Q: What does DD-PBE0 on HSE06 geometries give for the Mg-vacancy pair (Mg(In)–V(P)) in zincblende indium phosphide (No. 216) (charge +1, spin 1/2, about C3v symmetry, nucleus: P with 4 In at 2.55 to 2.56 Å, 6.29 Å from the atom with the most spin, mean of 3 alike) (remark: this charge is never the stable one)?
A: The ∫(ρ↑ − ρ↓) dV over the atom's Voronoi cell is 0.008 electrons.